Computed values

r²SCANh run on K16N16O16ClF31 in P1 finished: net magnetic moment μ = 0.00 μB per atom
r²SCAN+rVV10 run on Cs6Tl2ScTe4F23 in P2/m finished: net magnetic moment μ = 0.00 μB per atom
PBEsol run on Ta2Si in I4/mcm finished: net magnetic moment μ = 0.00 μB per atom
r2SCAN run on Hf3In2C2 in R-3m finished: net magnetic moment μ = 0.00 μB per atom
r2SCAN run on HfMoSi2 in Pbam finished: net magnetic moment μ = 0.00 μB per atom
r2SCAN run on Ba4Ni2Ir3In in P2/m (remark: the magnetic order is undecided) finished: net magnetic moment μ = 0.01 μB per atom
r²SCAN+rVV10 run on CuP3O8 in P-1 finished: net magnetic moment μ = 0.00 μB per atom
r²SCANh run on Sr16W7PoO40 in P1 finished: net magnetic moment μ = 0.00 μB per atom
rev-vdW-DF2 run on Pd2SiSe4 in I4/m finished: net magnetic moment μ = 0.00 μB per atom
r2SCAN run on Hf9Hg5C8 in P-3m1 finished: net magnetic moment μ = 0.00 μB per atom
r2SCAN run on Zr4Ni2O in Fd-3m (remark: the magnetic order is undecided) finished: net magnetic moment μ = 0.10 μB per atom
HSE06 run on Li2BiSbO6 in C2 finished: net magnetic moment μ = 0.00 μB per atom
HSE06 run on Mg2NiCu2Si in C2/m finished: net magnetic moment μ = 0.00 μB per atom
r²SCAN+U+rVV10 run on Cs2W2O7 in P21/c finished: net magnetic moment μ = 0.00 μB per atom
r2SCAN run on CaAg2O4 in C2/c finished: net magnetic moment μ = 0.00 μB per atom
r2SCAN run on Co2GaSb in C2/m finished: net magnetic moment μ = 0.00 μB per atom
r²SCAN+rVV10 run on KNaIr4Zn2Si4 in Pmma finished: net magnetic moment μ = 0.00 μB per atom
r2SCAN run on Lu2ZrWRu4 in R-3m finished: net magnetic moment μ = 0.00 μB per atom
r2SCAN run on WCrSn in I4/mmm finished: net magnetic moment μ = 0.00 μB per atom
LDA run on Mo2FeB2 in P4/mbm finished: net magnetic moment μ = 0.32 μB per atom
r2SCAN run on ZrSb2 in P4/nmm finished: net magnetic moment μ = 0.00 μB per atom
r2SCAN run on Co2TaN3 in Cmc21 finished: net magnetic moment μ = 0.00 μB per atom
BEEF-vdW run on CsIr2Al9 in P6/mmm finished: net magnetic moment μ = 0.00 μB per atom
r²SCAN+rVV10 run on VS in P1 finished: net magnetic moment μ = 0.00 μB per atom
r2SCAN run on GeSb in R-3m finished: net magnetic moment μ = 0.00 μB per atom
r²SCANh run on pyrite-type CdSe2 in Pa-3 finished: net magnetic moment μ = 0.00 μB per atom
r²SCAN+rVV10 run on Gd2GeO5 in P21/c (remark: the magnetic order is undecided) finished: net magnetic moment μ = 0.44 μB per atom
r2SCAN run on ZrTiTaWN5 in R3m finished: net magnetic moment μ = 0.00 μB per atom
r2SCAN run on In2P3N7 in C2 finished: net magnetic moment μ = 0.00 μB per atom
r2SCAN run on B3CN3 in Cc finished: net magnetic moment μ = 0.00 μB per atom
r²SCAN+rVV10 run on HgZn3Si21P3 in P-31m finished: net magnetic moment μ = 0.00 μB per atom
r2SCAN run on Ca3ZnO4 in P2/m finished: net magnetic moment μ = 0.00 μB per atom